{"formula": "Si(100)-(2×1), with one F on each dimer atom", "case": "recoil ejection of F from the surface, kick 50° from the outward normal at a random open azimuth to the F atom, which has 1 F-Si bond to the surface and is outermost, 1.18 nm² cell at 0 K", "xc": "DFT (r2SCAN)", "remark": "this method missed its lab check on differences between elements' cohesive energies", "energy cost of removing a neutral fluorine atom with all atomic positions fixed [eV]": 5.72}